Computed values

Within r2SCAN+rVV10, Pd2 Rh1 Th1 (P4/mmm) is found to have a cell volume per atom of 18 Å3/atom.

Ni1 Pb2 (P4₂/mnm) was studied in DFT (r2SCAN), where its crystallographic density D_x equals 10.77 g/cm^3, its energy relative to competing phases equals 74 meV/atom, its cohesive energy per atom equals 3.36 eV/atom and its density of states at the Fermi level equals 0.51 per eV per atom.